RbNbTe<sub>3</sub> in Cmc2<sub>1</sub> by r²SCAN-L (remark: doubtful: it includes the strain energy of another functional's geometry) → formation energy from the elements -0.73 eV atom⁻¹